Simulation summary

Crystal; Space group; Method; Remark; Enthalpy of formation [eV per atom]
ordered PbZr0.5Hf0.5O3; P4mm; revTPSS; doubtful: it includes the strain energy of another functional's geometry; -2.56
BiSbTe3; C2/m; PBE+D3; doubtful: it includes the strain energy of another functional's geometry; -0.12
Zr3Mo3GaSn; R3; GGA-PBEsol; -; -0.17
NaGd4FeO8; Cmmm; PBE+U; -; -2.99